First-principles data

At the PBEsol level, Nb_Al in Al₁₂Mo (No. 204) (1-in-48 replacement) shows a substitution energy of 0.47 eV. At the GAM level, Zn substituting for Al (next to 8 Al, 1 Mo, 1 Ti and 2 W) in TiWMoAl9 (Fmm2) (1 in 27) (remark: doubtful: it includes the strain energy of another functional's geometry) shows a substitution energy of 0.07 eV. At the PBEsol level, Cd_Au (14-fold site) in In₂Au₄ScLa (No. 166) (1-in-16 replacement) shows a substitution energy of 0.57 eV. At the HSE06+D3(BJ) level, F_S (site 4 of 4) in 6R-TaS₂ (No. 160) (1-in-16 replacement) shows a substitution energy of -1.22 eV. At the PBEsol level, Mg_Ti in Al₈PdTi₂ (No. 123) (1-in-8 replacement) (remark: doubtful) shows a substitution energy of 1.52 eV. According to LAK, Bi_Ca in kutnahorite (MnCaC₂O₆) (1-in-4 replacement) (remark: doubtful: it includes the strain energy of another functional's geometry) has a substitution energy of 7.53 eV. At the SCAN+rVV10 level, Ni_Li in lithium niobite (NbLiO₂) (1-in-8 replacement) (remark: doubtful: it includes the strain energy of another functional's geometry) shows a substitution energy of 4.76 eV. At the GAM level, Fe_Co (next to 11 Co and 1 Si) in Co₈Si (No. 139) (1-in-24 replacement) (remark: doubtful: it includes the strain energy of another functional's geometry) shows a substitution energy of 0.05 eV. At the PBEsol level, Hf_Ta (site 1 of 3) in Nb₅Ta₃C₄ (No. 156) (1-in-12 replacement) shows a substitution energy of 0.02 eV. At the SevenNet-l3i5 (machine-learned potential) level, Si_S in 1T-TiS₂ (No. 164) (1-in-18 replacement) (remark: doubtful: it includes the strain energy of another functional's geometry) shows a substitution energy of 2.61 eV. According to SevenNet-0+D3(BJ) (machine-learned potential), Ga substituting for B (site 5 of 5) in MgB7 (Imma) (1 in 56) has a substitution energy of 1.73 eV. According to LDA, W_Re in ReO₂F₃ (No. 14) (1-in-8 replacement) (remark: doubtful: it includes the strain energy of another functional's geometry) has a substitution energy of -0.11 eV. At the r2SCAN level, Zn_Pt (4-fold site) in Al₄Pt₃IrSr₂ (No. 21) (1-in-9 replacement) shows a substitution energy of 2.25 eV. According to LDA, Cl_P in ScSrP (No. 129) (1-in-8 replacement) (remark: doubtful: it includes the strain energy of another functional's geometry) has a substitution energy of 0.22 eV. According to HSE06, O_N in Nb₅C₄N (No. 166) (1-in-4 replacement) (remark: doubtful) has a substitution energy of -1.68 eV. At the r2SCAN+rVV10 level, Hf substituting for Nb (site 2 of 5) in Nb5CrCN5 (Pm) (1 in 10) (remark: not the ground state) shows a substitution energy of -1.21 eV. According to PBEsol, Mg_Lu in LuYLa₂O₆ (No. 14) (1-in-4 replacement) has a substitution energy of 4.64 eV. According to PBEsol, Lu substituting for In in CuInTe2 (I-42d) (1 in 8) (remark: doubtful) has a substitution energy of -1.35 eV. According to r2SCAN, Sc_Ti (site 1 of 2) in MoTi₂C₃ (No. 62) (1-in-16 replacement) has a substitution energy of 0.47 eV. According to SevenNet-0 (machine-learned potential), Ge_Al (next to 8 Al, 2 Nb and 2 Ta) in Al₉MoNbTa (No. 42) (1-in-27 replacement) has a substitution energy of 0.13 eV. At the HSE06 level, Mg_Zn in ZnSr₂Ba (No. 12) (1-in-8 replacement) shows a substitution energy of 0.27 eV. According to TM, Zn_Al (site 1 of 2) in Al₄TaTi₃ (No. 12) (1-in-16 replacement) has a substitution energy of 0.46 eV. According to LDA, Mg_In in In₃AgPdIrY₃ (No. 143) (1-in-9 replacement) (remark: doubtful: it includes the strain energy of another functional's geometry) has a substitution energy of 0.43 eV. At the r2SCAN level, Si_P (site 4 of 6) in Al₃Ga₅P₆As₂ (No. 8) (1-in-12 replacement) shows a substitution energy of 2.02 eV. At the SevenNet-0 (machine-learned potential) level, Sn_Si (5-fold site) in Al₄Ba₂Si₃Ge (No. 21) (1-in-9 replacement) (remark: doubtful: it relaxed to a cell whose proportions differ from the given one's by over 8%) shows a substitution energy of -0.14 eV. According to PBEsol, Al_Mg in Ga₂Mg (No. 139) (1-in-9 replacement) has a substitution energy of 0.33 eV. At the HSE06 level, S_Te (site 3 of 4) in ZnCd₂SeTe₂ (No. 156) (1-in-16 replacement) (remark: doubtful: it includes the strain energy of another functional's geometry) shows a substitution energy of -0.39 eV. At the TPSS level, Br substituting for Cl in SrHOCl (P63mc) (1 in 8) (remark: doubtful: it includes the strain energy of another functional's geometry) shows a substitution energy of 0.42 eV. At the PET-OMat-S (machine-learned potential) level, Te_Br in Pb₂As₃O₆Br (No. 11) (1-in-4 replacement) shows a substitution energy of 2.19 eV. According to PBEsol, Re substituting for Pt (10-fold site) in Pt3Ge2 (Cmcm) (1 in 18) has a substitution energy of 1.83 eV. At the r2SCAN+D3(BJ)-ATM level, P_Se in MoWS₃Se (No. 164) (1-in-6 replacement) shows a substitution energy of 1.34 eV. At the rev-vdW-DF2 level, Pt substituting for Hg in HgTe (P3221) (1 in 12) (remark: doubtful: it includes the strain energy of another functional's geometry) shows a substitution energy of 0.53 eV.